Crystal & Symmetry & System & Method & Remark & Result \\
\hline
Si & - & S–N defect pair (S(Si)–Nᵢ), charge 0, Cs symmetry, local vibrational mode: the highest of 3 & RPBE at r2SCAN's lattice & may depend on the cell's size and k-points & ω_harm 1010 1/cm \\
GaMe3 adsorbed on fluorinated rutile GeO2(110), with 5.6 terminal F and 5.6 bridging F per nm² & - & coverage 0.93 × 10¹⁴ cm⁻², molecular state & r2SCAN+rVV10 & not checked against measurements; the gap nearly closes, so it's sensitive to the cell and method; depends on the slab's thickness & adsorption energy (negative if bound) -0.57 eV \\
HfO2 & Pca21 & Si on Hf's site next to Ti on Hf's site, charge +1, spin 1/2, about C1 symmetry, nucleus: Si with 6 O at 1.77 to 1.86 Å, part of the defect, 1.83 Å from the atom with the most spin & PBEsol on HSE06 geometries & a lower, rearranged state exists; the electron may be partly the host's own & local spin population from Voronoi analysis -0.009 electrons \\
amorphous In-Ga-Zn oxide (In:Ga:Zn = 5:1:3) & - & Ga atom (with a share of the trapped electrons; neighbours O at 1.84, 1.92 and 1.98 Å; nearest metal In at 2.86 Å; 1.84 Å from the defect) at an O vacancy holding one H (charge -1; as H on metal; the missing O was bonded to 2 In, 1 Ga and 1 Zn; nearest metals Ga at 1.8 Å, In at 2.1 Å, In at 2.2 Å, Zn at 2.2 Å and In at 3.5 Å) & HSE06 ΔSCF on r2SCAN geometries & not checked against measurements; a learned potential made the glass; it may ionize in a larger cell; metals trap two of the electrons, and in HSE06 such forms are almost never as stable as charge +1; without the cell's charged background, about 0.2 eV higher per unit of positive charge & XPS chemical shift ΔE_b of the Ga 2p level relative to its mean in the defect-free film -0.54 eV \\
gas-phase dissociation AsH2(hmds) → AsH(hmds) + H & - & hmds: bis(trimethylsilyl)amido & r2SCAN-D4//ωB97X-D3(BJ) & not checked against measurements & D_0 2.74 eV \\
amorphous Ta2O5 between TiN(001) electrodes & - & N atom (bonded to 5 Ti at 2.07 to 2.14 Å; in the electrode's outer plane) in a stack & r2SCAN ΔSCF & atoms' shifts narrowly missed their lab check; one small model of the interface & Fermi-level-referenced N 1s binding energy (calibrated with one measured line) 396.60 eV; E_B(N 1s) − mean E_B(N 1s, electrode interior) -0.56 eV \\
diffusion of the pair of substitutional Sb and a vacancy on Si sites along the (113) twin boundary in C54 TiSi2 & - & a, b, c in order of increasing length & DFT-r2SCAN & not checked against measurements & diffusion barrier along [1-10] 1.99 eV; migration energy barrier for the in-plane direction perpendicular to [1-10] 2.57 eV; lowest-direction migration energy relative to bulk 1.09 eV; migration barrier in the easiest direction minus the bulk's, plus the segregation energy -1.45 eV \\
HfO₂/SiO₂ dielectric stack on the (001) surface of Si₀.₅Ge₀.₅ constrained in plane to the Si lattice constant & - & O atom (bonded to 2 Si at 1.62 to 1.69 Å with an angle of 141°; 3.4 Å from the defect's centre; 1.0 Å into the amorphous SiO2 from the Si0.5Ge0.5/SiO2 interface at the channel's upper face) at a Si dangling bond (backed by two Si and one Ge) (charge -1; 0.2 Å into the Si0.5Ge0.5 from the Si0.5Ge0.5/SiO2 interface at the channel's upper face) in a stack & HSE06 ΔSCF & atoms' shifts narrowly missed their lab check; one small model of the interface; the alloy is an ordered stand-in & ΔBE of O 1s (reference: mean line inside the a-SiO₂ on top of the channel, defect absent) -1.24 eV \\
single Zr adatom at a close-packed step of Ta(110) & - & - & r2SCAN+rVV10 & this method missed its lab check on barriers; the slab's magnetism may be an artefact & activation energy for adatom hopping on the upper terrace 0.183 eV; ledge diffusion barrier, hopping at the foot of the step 0.318 eV; E_a for step descent by hopping (initial state at the upper step edge) 1.542 eV; ESB for a descending hop (descent transition state relative to terrace transition state) 1.344 eV; push-out barrier for step descent, from the upper edge 0.560 eV; additional step-edge barrier for exchange descent, taken as descent saddle energy minus terrace saddle energy 0.362 eV \\
β-Si3N4(0001) with 6.0 NH2 and 6.0 NH per nm² & - & reaction N-SiH(NMe2)2* + N → N-Si(NMe2)2* + NH (hydrogen abstraction by a radical; following N-H* + SiH(NMe2)3 → N-SiH(NMe2)2* + HNMe2; the grafted Si is bonded to one NH of the surface), 1.50 nm² cell & transition-state theory on rev-vdW-DF2//r2SCAN+rVV10 & not checked against measurements; the products lie above the transition state & lg(k/s⁻¹) for passage over the barrier from the adsorbed state at 300 °C 10.7 \\
Pd & Fm-3m & He diffusing interstitially, rate-limiting transition state for 3D diffusion, He adjacent to 4 Pd & DFT-r2SCAN & run without spin, though r2SCAN would give the crystal moments & Bader charge on He -0.07 e; helium atomic volume V from Bader partitioning 3.7 Å^3 \\
atomic Cl adsorbed on Ni-terminated δ-Ni2Si(100) (axes b < a < c) precovered with 22.9 Ni per nm² & - & supercell area of 1.05 nm² & r2SCAN+rVV10//rev-vdW-DF2 & the same calculation in rev-vdW-DF2 missed its lab check on clean surfaces; may include the slab's own magnetism & adsorption energy E_ads (negative = bound) -4.01 eV; change in adsorption energy relative to the clean surface (positive = weaker binding) -0.33 eV \\
amorphous Ga-Zn oxide (Ga:Zn = 1:5) & - & Zn atom (bonded to 4 O; 3.45 Å from the defect) at an O vacancy holding one H (charge -1; as H on metal; the missing O was bonded to 1 Ga and 3 Zn; nearest metals Ga at 1.6 Å, Zn at 1.7 Å, Zn at 2.1 Å, Zn at 2.2 Å and Zn at 3.0 Å) & LAK on r2SCAN geometries & such values missed their lab check; a learned potential made the glass; it may ionize in a larger cell; metals trap two of the electrons, and in HSE06 such forms are almost never as stable as charge +1 & C_Q (e²qQ/h) of ⁶⁷Zn 21.2 MHz \\
reaction Al(N(CH3)2)(dmap)* → Al(dmap)* + N(CH3)2* on Al/Cu-terminated θ-CuAl2(101) & - & dmap: 1-dimethylamino-2-propoxide & rev-vdW-DF2 & - & d_TS(Al-N), breaking bond 3.30 Å; magnitude of the TS imaginary frequency with the slab atoms held fixed 106 1/cm; Q_ads^TS (Bader, net) 0.12 e; E_ZPE(TS) − E_ZPE(IS) -0.06 eV \\
6-cation-layer (0001) free-standing slab of La₂O₃ in the hexagonal P-3m1 phase & - & 2×2 periodicity, unpassivated, Sc substituted for La at 1 per 53 Å² cell in cation layer 2 from the surface, orientation indexed to a = 3.9 Å, b = 3.9 Å, c = 6.1 Å & r2SCAN+rVV10 & not checked against measurements & mean bond-vector displacement upon doping in cation plane 1 from the face nearest the dopants 0.40 Å; mean bond-vector displacement upon doping in cation plane 2 from the face nearest the dopants 0.37 Å; mean bond-vector displacement upon doping in cation plane 3 from the face nearest the dopants 0.12 Å; mean bond-vector displacement upon doping in cation plane 4 from the face nearest the dopants 0.06 Å; mean bond-vector displacement upon doping in cation plane 5 from the face nearest the dopants 0.04 Å; mean bond-vector displacement upon doping in cation plane 6 from the face nearest the dopants 0.04 Å \\
BN & F-43m & Be on B's site next to a vacancy of N, in its lowest form at each charge & DFT-HSE06 & not checked against measurements & formation energy change ΔE_form of the defect in charge state 0 for a -1.5% hydrostatic change in cell volume 9 meV; formation energy change ΔE_form of the defect in charge state 0 for a +1.5% hydrostatic change in cell volume -20 meV; change in defect formation energy at -2% biaxial strain in the (001) plane, most favorable orientation, charge state 0 -28 meV; change in defect formation energy at +2% biaxial strain in the (001) plane, most favorable orientation, charge state 0 -84 meV; E_form(ε = -1%) − E_form(ε = 0), uniaxial σ ∥ [110], q = 0, lowest-energy orientation -14 meV; E_form(ε = +1%) − E_form(ε = 0), uniaxial σ ∥ [110], q = 0, lowest-energy orientation -32 meV \\